crystal & symmetry & method & result \\
\hline
AcGeMoO6 & P312 & r2SCAN+U & effective mass of electrons 6.40 m_0 \\
Br4 Fr1 Nb1 O1 & No. 5 & DFT-HSE06 & calculated bandgap 2.80 eV \\
Th6RuTe2 & P-62m & r2SCAN+rVV10 & average Bader charge of Th 0.78 e; average Bader charge of Ru -1.84 e; average Bader charge of Te -1.43 e \\
iron phosphorus trisulfide (FePS$_{3}$) & No. 12 & r2SCAN+rVV10 & single-crystal elastic constant C44 8.6 GPa; single-crystal elastic constant C55 8.6 GPa; single-crystal elastic constant C66 37.1 GPa; single-crystal elastic constant C15 1.9 GPa; single-crystal elastic constant C25 -1.8 GPa; single-crystal elastic constant C35 0.3 GPa \\
barium nickel phosphide BaNiP & No. 64 & DFT-r2SCAN & atomic volume 22.5 Å^3/atom \\
MgZn3Te4 & I-42m & r2SCAN+rVV10 & electron effective mass in the ab plane 0.15 m_0; electron effective mass along c 0.16 m_0 \\
cadmium neptunium oxide CdNp$_{4}$O$_{12}$ & No. 2 & DFT-r2SCAN & J$_{s}$ 0.17 T \\
ordered Mg$_{0.5}$Zn$_{0.5}$Rh & No. 123 & DFT-r2SCAN & magnesium electric field gradient (V$_{zz}$) -0.16 ×10²¹ V/m²; EFG asymmetry (Mg) 0.00; Mg quadrupolar coupling magnitude 0.751 MHz; Mg NQR frequency ν$_{NQR}$ (highest line) 0.225 MHz; rhodium electric field gradient (V$_{zz}$) -1.39 ×10²¹ V/m²; EFG asymmetry (Rh) 0.52 \\